Computed values

## triclinic Au2SbAsS4 (P1), under biaxial strain of -3% in the (010) plane
r2SCAN results
lowest q = 0 optical phonon frequency ν_opt (minus sign if imaginary): 36.93 cm-1
direction-averaged optical dielectric constant: 8.442
static refractive index n(0) averaged over directions: 2.905

## tetragonal TiPtAg (I4mm)
HSE12s results
lowest q = 0 optical phonon frequency ν_opt (minus sign if imaginary): 129.5 cm-1